Simulation summary

Within DFT-HSE06, Cu2Al2SeS3 (Pm) (remark: doubtful: it includes the strain energy of another functional's geometry) is found to have an alloy formation enthalpy from the P42/m parent compounds CuAlSe2 and CuAlS2 of 0.897 meV atom⁻¹.
Cu2Al2Se3S (Pm) was studied in DFT-HSE06 (remark: doubtful: it includes the strain energy of another functional's geometry), where its alloy formation enthalpy from the P42/m parent compounds CuAlSe2 and CuAlS2 equals 0.809 meV atom⁻¹.